First-principles data

compound  space group  case  theory  remark  vacancy trapping energy of interstitial phosphorus neglecting zero-point energy (positive when trapping is favorable) [eV]  energy released when the vacancy captures an interstitial P atom (positive if exothermic, with r²SCAN zero-point correction) [eV]
Pt  Fm-3m, cubic  P–vacancy complex, nearest neighbors of P: 8 Pt  PBEsol on rescaled r2SCAN geometries  not checked against measurements; run without spin, though r2SCAN would give the crystal moments  1.74  1.78